First-principles data

Within vdW-DF3-opt1, CdSiAs2 in P-4m2 is found to have an electronic DOS in a window of about ±0.4 eV centered on the Fermi energy of 0.177 states/eV per atom.

Within HSE06, Mg4Ta3TiN8 in R-3m is found to have an electronic DOS in a window of about ±0.4 eV centered on the Fermi energy of 0.209 states/eV per atom.

The Pd_{Ag} defect in ScAgGa in P-6m2 (16.7% Pd doping) was studied in HSE06, where its electronic DOS in a window of about ±0.4 eV centered on the Fermi energy equals 0.423 states/eV per atom.

A neutral Si vacancy in TiRh2Si in I4/mmm (32-atom cell) was studied in HSE06, where its electronic DOS in a window of about ±0.4 eV centered on the Fermi energy equals 0.265 states/eV per atom.

Within PBEsol, the neutral V_{Pb} defect in La5Pb3Se in P6_3/mcm (supercell size: 36 atoms) is found to have an electronic DOS in a window of about ±0.4 eV centered on the Fermi energy of 0.896 states/eV per atom.

Within PBEsol, the W_{Mo} defect in Mo3Zn in Pm-3n (1-in-24 replacement) is found to have an electronic DOS in a window of about ±0.4 eV centered on the Fermi energy of 0.699 states/eV per atom.

The P_{N} defect in Ba8AuN2 in P-1 (1-in-6 replacement) was studied in TM, where its electronic DOS in a window of about ±0.4 eV centered on the Fermi energy equals 1.005 states/eV per atom.

Within r²SCAN, Sc4Cr2MnReC2Si4 in P1 (remark: doubtful) is found to have an electronic DOS in a window of about ±0.4 eV centered on the Fermi energy of 0.445 states/eV per atom, a spin polarization near the Fermi level of -4.07 %, a max. atomic spin moment m_s of 2.262 Bohr magnetons and a ΔH_mix relative to Sc2CrMnCSi2 (Cm) and Sc2CrReCSi2 (Cm) of -4.630 meV per atom.

Y6NiIn2 in P-62m was studied in HSE06, where its electronic DOS in a window of about ±0.4 eV centered on the Fermi energy equals 0.955 states/eV per atom.

Hf5SnSb2 in I4/mcm was studied in MGGAC, where its electronic DOS in a window of about ±0.4 eV centered on the Fermi energy equals 0.648 states/eV per atom.

Within r²SCAN, ZrTiSiGe in Pm (remark: doubtful: the average over energy may be far from the value at the Fermi level itself, and can even change the other way) is found to have an electronic DOS in a window of about ±0.4 eV centered on the Fermi energy of 0.413 states/eV per atom.

A neutral Pt vacancy in RhPtGe in F-43m (24-atom cell) was studied in LDA, where its electronic DOS in a window of about ±0.4 eV centered on the Fermi energy equals 0.411 states/eV per atom.